Compound & Case & Functional & Remark & Isotropic ⁶⁹Ga hyperfine coupling a [MHz] & Axial ⁶⁹Ga hyperfine coupling b (A∥ = a + 2b) [MHz] \\
\hline
GaN (gallium nitride) & sulfur-on-nitrogen substitution next to a nitrogen vacancy, charge +1, spin 1/2, about C1 symmetry, nucleus: Ga with 4 N at 1.94 to 1.95 Å, 5.46 Å from the atom with the most spin & HSE06 & the isotropic part lacks core polarization & 45.9 & 2.01 \\